Calculated properties

- Cs₂NiBr₅ (I4mm, #107): DFT-r2SCAN hole mass (harmonic mean over directions) 1.360 m_e, largest spin moment on one atom 0.907 μB
- K₂CdGeSe₄ (I-4, #82): DFT-PBEsol hole mass (harmonic mean over directions) 0.612 m_e
- Ga₄SiGeTe₂ (I-4, #82): DFT-PBEsol hole mass (harmonic mean over directions) 0.090 m_e, shear modulus (Hill average) 30.61 GPa, Young's modulus (Hill average) 77.38 GPa, highest zone-centre vibration of the computed cell 387.4 cm⁻¹, energy of mixing from Ga2GeTe and Ga2SiTe in the I-42d structure 0.379 meV/atom, Poisson's ratio (Hill average) 0.264
- SbTeSe (C2/m, #12): DFT-r2SCAN (remark: doubtful: the gap is so narrow that the bands may be inverted) hole mass (harmonic mean over directions) 0.362 m_e
- Sn₃O₄ (Pbam, #55): DFT-r2SCAN hole mass (harmonic mean over directions) 0.737 m_e, median energy of the optical transitions 5.800 eV
- Al2TaNbO8 (P2): mBJ (remark: doubtful) hole mass (harmonic mean over directions) 2.005 m_e
- ZrSnPtSe₆ (Cm, #8): rev-vdW-DF2 hole mass (harmonic mean over directions) 0.347 m_e
- CdMg₂ZnTe₄ (Pmm2, #25): DFT-HSE06 hole mass (harmonic mean over directions) 0.327 m_e, energy of mixing from CdZn3Te4 and CdMg3Te4 in the Pmm2 structure 6.475 meV/atom